Calculated properties

transition state 2 of the Si(CH3)(NH2)2-NHSiH3 + HF2⁻ reaction in aqueous solution (Si–N scission, cluster model of SiCN), 3 further explicit waters, etchant at 1 mol/L, associative path; at this point: 2 H transfers
functional: B3LYP-D4/C-PCM
length of the Si–N bond to the leaving group: 1.860 angstrom
imaginary frequency (absolute value): 882 cm⁻¹

N-doped amorphous In-Zn-O (one N_O, In:Zn = 1:5), EF = EC, relative to ½N2 and ½O2, O site with Zn neighbors at 1.93, 1.99, 2.04 and 2.07 Å in the pristine host
functional: DFT (r2SCAN)
remark: a learned potential made the glass; not checked against measurements, and a related check on crystals missed; a single hole may be bound too weakly; one site in one model
defect formation energy, q = 0: 4.71 eV

Al2O3(0001) (α phase, clean surface), F atom (in F4W; bonded to W; one of 3 alike) of reacted WF6 (split into F4W (on Al and O) and 2 × F (on Al)), surface concentration Γ = 0.73 nm⁻²
functional: r²SCAN ΔSCF on r²SCAN+rVV10 geometries
remark: not checked against measurements; other products may be lower; less sure, as electrons probably drifted into a level that the hole pulls down
EB(F 1s) − EB(F 1s, F bonded to W in WF6 gas): -2.89 eV
F 1s core-level shift minus its initial-state part, relative to F bonded to W in gas-phase WF6: -1.56 eV

reaction AlH(N(CH3)2)2* → Al(N(CH3)2)2* + H* on Al-terminated Al3Ti(110)
functional: RPBE//rev-vdW-DF2
remark: this method puts whole depositions too far uphill
reaction energy E_rxn, non-interacting separate adsorbates: 0.13 eV

HN(CH3)2* on Ru(0001)
functional: detailed balance with unit sticking on optB88-vdW//rev-vdW-DF2
remark: the same calculation in rev-vdW-DF2 missed its lab check on binding energies
log10(k_des/s⁻¹) at 200 °C: 2.5
log10(k_des/s⁻¹) at 300 °C: 5.0
log10(k_des/s⁻¹) at 400 °C: 6.7

amorphous SiO2 with 4.1 OH per nm², reaction O-H* + PCl3 → O-PCl2* + HCl, 1.45 nm² cell, gas at 10 Pa
functional: transition-state theory on optB88-vdW//r²SCAN+rVV10
remark: r2SCAN+rVV10 missed its lab check on sticking probabilities; one patch of a glass that a learned potential made; the slab has a lower form
Arrhenius activation energy of the surface reaction starting from the adsorbed state at 250 °C: 1.41 eV
decadic logarithm of the rate coefficient in s⁻¹ for reaction out of the adsorbed state at 250 °C: -1.3
log10(k_−1/s⁻¹) for the reverse step at 250 °C: 1.1
log10 of the reactive uptake coefficient at 250 °C: -10.4

otherwise H-covered 4H-SiC(000-1), reaction CH3Cl(g) → CH3* + Cl* (dissociative adsorption) at two neighbouring top atoms (bare C and bare C), 0.98 nm² surface cell
functional: rev-vdW-DF2//r²SCAN+rVV10
remark: not checked against measurements
E_ads before reaction (negative = bound): -0.29 eV
reaction energy from separated reactants to product: -3.66 eV

pristine monolayer hexagonal BN (h-BN), free-standing, with a single silver atom on it
functional: RPBE on r²SCAN+rVV10 geometries
remark: the same calculation in r2SCAN+rVV10 missed its lab check
Eb at the lowest-energy site, relative to the free atom (positive = bound): -0.22 eV
transition-state energy relative to the isolated atom, for passage through the sheet: 8.67 eV

NO adsorbed on Al-terminated γ-TiAl(110)
functional: optB88-vdW//rev-vdW-DF2
remark: the same calculation in rev-vdW-DF2 missed its lab check on binding energies
adsorption free energy in the harmonic approximation at 200 °C and 10 Pa: -2.67 eV
adsorption free energy in the harmonic approximation at 300 °C and 10 Pa: -2.41 eV
adsorption free energy in the harmonic approximation at 400 °C and 10 Pa: -2.15 eV

Si2 Ti1 (Fddd), Ru_Si, axes labelled so that c > b > a
functional: DFT (PBEsol)
remark: not checked against measurements
E_f − E_f,min for Ru sites, Ti-rich limit bounded by zero native defect formation energy: 0.08 eV
E_f − E_f,min for Ru sites, Si-rich limit bounded by zero native defect formation energy: 5.37 eV
defect formation energy relative to the lowest-energy Ru site, with chemical potentials halfway between their extremes: 2.72 eV

InGaZnO4 quenched into the amorphous state at 3 K ps⁻¹, Ga atom (neighbours O at 1.84, 1.85, 1.88 and 1.89 Å; nearest metal Zn at 2.98 Å; 3.36 Å from the defect) at interstitial H (charge +1; as a hydroxyl; nearest metals Zn at 2.3 Å, In at 2.7 Å, In at 2.7 Å, In at 2.8 Å and Zn at 3.0 Å)
functional: r²SCAN ΔSCF
remark: not checked against measurements; a learned potential made the glass; without the cell's charged background, about 0.2 eV higher per unit of positive charge
EB(Ga 2p) − ⟨EB(Ga 2p, defect-free film)⟩: -0.04 eV

m-HfO2, Co_Hf, charge -2, spin 3/2, about C1 symmetry, nucleus: Co with 6 O at 2.06 to 2.29 Å, part of the defect and with the most spin
functional: DD-PBE0 on HSE06 geometries
remark: transition-metal guests' couplings missed their lab check; the orbital term is left out, and may be large
one-third of the trace of the ⁵⁹Co hyperfine tensor: -173 MHz
anisotropic ⁵⁹Co hyperfine parameter b (A∥ = a + 2b): 16.3 MHz

gaseous TeF4, name: tellurium tetrafluoride
functional: CCSD(T)//ωB97X-D3(BJ)
EA (adiabatic): 1.85 eV

aqueous acid attack by H3O⁺ on cluster-modeled SiO2 (Si(OH)2F-OSiH3) with hydrolytic Si-O bond rupture, no further explicit waters, etchant at 1 mol/L, associative path
functional: PBE0-D3(BJ)/SMD//B3LYP-D4
remark: this method missed its lab check; with so few waters the separated reactants lie too high, so the etchant seems too reactive
activation free energy at 25 °C (largest rise from the reactants or any earlier minimum): 84.7 kJ/mol
per-bond log10 TST rate (rate in s⁻¹) for 1 M etchant at T = 25 °C: -2.0

Mo1 Si2 (I4/mmm), silver diffusing by the vacancy mechanism, substituting for Mo, as a complex with a vacant Mo site
functional: optB86b-vdW on r²SCAN geometries
remark: not checked against measurements; an upper bound; activation energies built on it missed their lab check
activation energy for migration within the (001) plane: 6.05 eV
upper bound on the barrier to 3D long-range migration, Em: 7.14 eV

clean (110) surface of Mo, reaction W(CO)6 → W(CO)5* + CO* (dissociative adsorption), 1.12 nm² surface cell
functional: transition-state theory on r²SCAN+rVV10
remark: this method missed its lab check on barriers
common logarithm of the rate constant in s⁻¹ for the adsorbed reactant to cross the barrier at 100 °C: 11.6
common logarithm of the rate constant in s⁻¹ for the adsorbed reactant to cross the barrier at 200 °C: 11.8
common logarithm of the rate constant in s⁻¹ for the adsorbed reactant to cross the barrier at 300 °C: 11.9
common logarithm of the rate constant in s⁻¹ for the adsorbed reactant to cross the barrier at 400 °C: 12.0

wurtzite ZnS, 180° domain wall, (10-10) wall plane, zigzag polarity-inversion boundary (IDB*), -4% strain along both axes perpendicular to the polar axis
functional: DFT (PBEsol)
remark: not checked against measurements
domain wall energy density: 206.1 mJ/m²
barrier to domain-wall propagation by one step, whole wall moving together: 357.0 mJ/m²
polarization jump across the domain wall: 144.9 μC cm⁻²

gas-phase reaction CH3C(CH3)O → CH3CO + CH3
functional: a collision-limit estimate on CCSD(T)//PBE0-D3(BJ) with Lindemann falloff
remark: not checked against measurements
log10 of the upper limit to the rate constant in s⁻¹ at 300 °C in 100 Pa of N2: -12.9

Pd2Zn (Pnma)
functional: rev-vdW-DF2
remark: not checked against measurements; counts from a falsely ferromagnetic state of an element
enthalpy of formation at 298 K (harmonic approximation): -0.457 eV/atom

lone Ag adatom on a suspended 1H-MoS2 sheet, one layer thick, strained 2% in biaxial tension, with two nearest S vacancies on opposite surfaces, adsorbed state, 79-atom supercell of the sheet
functional: HSE06+rVV10 on r²SCAN+rVV10 geometries
E_HOMO − E_vac (atom side): -5.69 eV
LUMO energy relative to the vacuum level on the atom's side: -4.56 eV

the aqueous cleavage of the Si-Si bond of SiH2(SiH3)-SiH3 (a cluster model of silicon) by HF, 3 further explicit waters, etchant at 1 mol/L, direct path with no adduct
functional: LC-ωPBE-D3(BJ)/SMD//B3LYP-D4
remark: this method missed its lab check
activation free energy at 25 °C (largest rise from the reactants or any earlier minimum): 116.0 kJ/mol
per-bond log10 TST rate (rate in s⁻¹) for 1 M etchant at T = 25 °C: -7.5

slab model of the orthorhombic Pca21 ZrO2 (111) surface (free-standing, 5 cation layers), polar along c, each face carrying 3 HCl per 46 Å² surface cell
functional: one-shot HSE06 on r²SCAN+rVV10 orbitals and geometries
remark: not checked against measurements; it may have no barrier to the lower form; sensitive to the arrangement of H; only metastable
ionisation energy minus that of the adsorbate-free film (taken from the bulk valence band edge, mean of both sides): 0.65 eV

hydrogen transfer from adsorbed CHCHC to the N-terminated ε-TaN(10-11) surface to form adsorbed CHCC
functional: RPBE//rev-vdW-DF2
remark: a much lower path may exist
activation energy from the adsorbed reactant: 1.66 eV

Zr-doped anatase TiO2 (6 Zr replacing Ti per 8 f.u.), single SQS, relaxed to zero stress, space group P-1, ideal anatase axes with a ≤ b, single domain at 0 K and constant strain
functional: DFT-LDA
remark: the same calculation in r2SCAN+rVV10 missed its lab check
dielectric constant along b between fields of ±1 MV/cm: 23.8
field-induced polarization along b at 1 MV/cm: 2.02 μC cm⁻²
dielectric energy density at an applied field of 1 MV/cm in the b direction: 1.01 J/cm³

Ti2SnC MAX phase (P63/mmc)
functional: r²SCAN + Boltzmann transport
remark: this method missed its lab check
phonon-limited electrical resistivity along a at 295 K: 11.0 μΩ cm
ρph along the c axis at 295 K: 27.2 μΩ cm
average electrical resistivity over crystal directions at 295 K, phonon scattering only: 13.7 μΩ cm

gaseous ReI5, name: rhenium pentaiodide
functional: PBE0-D3(BJ)//ωB97X-D3(BJ)
remark: not checked against measurements
EA (adiabatic): 3.71 eV

the gas-phase dissociative ionization e⁻ + AlF3(PMe3) → AlF3⁺ + PMe3 + 2 e⁻
functional: ωB97M-V//ωB97X-D3(BJ)
remark: not checked against measurements
0 K thermochemical limit for the reaction: 15.64 eV

gaseous MoCl4I, name: tetrachloroiodomolybdenum
functional: ωB97M-V without VV10//ωB97X-D3(BJ)
electric dipole moment: 0.44 D

free-standing hexagonal BN monolayer with one B atom replaced by Zn
functional: hybrid DFT (HSE06)
favoured charge state q for EF in the middle of the gap: -1 e
highest stable charge state: 0.00 e
minimum stable charge state: -1 e

gaseous Zr(OtBu), name: (tert-butoxo)zirconium
functional: ωB97M-V//ωB97X-D3(BJ)
E(cation//cation) − E(cation//neutral): -0.07 eV
energy change of the anion on relaxation from the neutral geometry: -0.12 eV

TiB2/o-Hf0.5Zr0.5O2/TiB2 stack in short circuit ((001)-oriented Pca2_1 film, Ti-terminated (0001) electrodes), 8 cation planes thick, ordered alloy, AlB2-type TiB2 strained to fit the film, abrupt single-domain model, polarization counted from cubic fluorite, planes counted from the interface that the polarization points away from
functional: r²SCAN+rVV10
remark: not checked against measurements
LDOS at EF (cation plane 1): 0.13 per eV per cation
LDOS at EF (cation plane 2): 0.011 per eV per cation
LDOS at EF (cation plane 3): 0.0017 per eV per cation
LDOS at EF (cation plane 4): 0.0025 per eV per cation
LDOS at EF (cation plane 5): 0.015 per eV per cation
LDOS at EF (cation plane 6): 0.16 per eV per cation

gaseous NbF3Cl2⁺, doublet, cation of: dichlorotrifluoroniobium
functional: ωB97X-D3(BJ)
Hirshfeld spin population on each F atom: 0.00
minimum Hirshfeld atomic spin population ρs(Cl): 0.48
max. Hirshfeld spin on any one Cl atom: 0.52